Computed values

triclinic Sr₄Bi₂ScInO₁₂ (P1̄) was studied in r²SCAN+rVV10, where its compression modulus equals 142 GPa.

Within the study of a defect in HSE06 (with r²SCAN+rVV10's lattice and size correction), Ge substituting for Al in monoclinic Al₂Te₃ (dialuminum tritelluride) (Cc) is found to have an EC − ED for Ge (HSE06) of 1.37 eV, a HSE06 defect acceptor level above the VBM of 1.07 eV and a min(ET − EV, EC − ET) for the deepest defect level in HSE06 of 1.07 eV.

Within r2SCAN, rhombohedral NiSn(BO₃)₂ (R3̄) (remark: the magnetic order is undecided) is found to have a total magnetic moment per atom of 0.00 μB/atom.

Rb2LiGdH6 (Fm-3m) was studied in r²SCAN+rVV10, where its maximum magnetic moment on an individual atom equals 6.83 Bohr magnetons, its magnetic polarization J equals 0.00 T and its FM stabilisation energy against the most favourable competing order equals -0.6 meV per magnetic atom.

The (102) surface of monoclinic Li₃Ag₉Te₂ (P2₁/m) was studied in r2SCAN, where its work function φ equals 3.79 eV.

triclinic LiCa₂Mg₂AlN₄ (P1̄) was studied in DD-r²SCANH, where its Eg^dir − Eg (DD-r2SCANH) equals 0.00 eV.

Within r²SCAN+U, dolomite CaMg(CO3)2 (R-3) is found to have an enthalpy of formation of -2.42 eV atom⁻¹. In the lab, it shows a formation enthalpy of -2324.5 kJ/mol (dolomite, 298 K).

The (121) surface of tetragonal Ag₂PbZnS₄ (I4̄) was studied in r²SCAN+rVV10, where its surface energy per unit area equals 0.53 J/m2.

Within PBEsol, cubic LiTi₄S₈ (F4̄3m) is found to have a rigidity modulus of 24 GPa and an E-modulus of 63 GPa.

trigonal Ca₃Zr₄O₄ (P3̄m1) was studied in r2SCAN, where its cell volume per atom equals 16.1 Å³/atom.

Within r2SCAN, the (211) surface of FeB-type MnB (Pnma) is found to have a work function φ of 4.54 eV.

trigonal La₂IrCl₂ (P3̄m1) was studied in r2SCAN, where its cell volume per atom equals 29.7 Å³/atom.

Within HSE06, monoclinic Ca₈Gd₁₅AuO₃₂ (C2/m) is found to have a density ρ of 6.13 g/cm³ and a formation energy with respect to competing phases of 86 meV atom⁻¹.

HfReO4(AsO4) (P21/m) was studied in r²SCAN+rVV10, where its enthalpy of formation equals -2.16 eV atom⁻¹.

Sr4Ti4O11 (Amm2) was studied in r2SCAN, where its enthalpy of formation equals -3.32 eV atom⁻¹.

Within r²SCAN+rVV10, tetragonal CsFeTe₂ (I4/mcm) is found to have a density ρ of 5.21 g/cm³, a formation energy with respect to competing phases of 94 meV atom⁻¹ and an atomization energy per atom of 3.26 eV atom⁻¹.